Computed values

| compound | space group | case | functional | remark | result |
|---|---|---|---|---|---|
| Ca$_5$Ni$_2$Sb | I4/mcm, tetragonal | - | DFT (r2SCAN) | - | bulk modulus B 38 GPa |
| Y$_2$Hf$_2$N$_3$ | C2/m, monoclinic | (201) face | r2SCAN+rVV10 | - | vacuum work function 3.3 eV |
| NiRhGe$_2$ | Pmc2$_1$, orthorhombic | (011) face, without spin polarization | DFT (r2SCAN) | - | specific surface energy 1.6 J m-2 |
| Ca$_{12}$Ag$_5$In | Immm, orthorhombic | (101) face | DFT (r2SCAN) | perhaps lowered by a distortion | specific surface energy 0.6 J m-2 |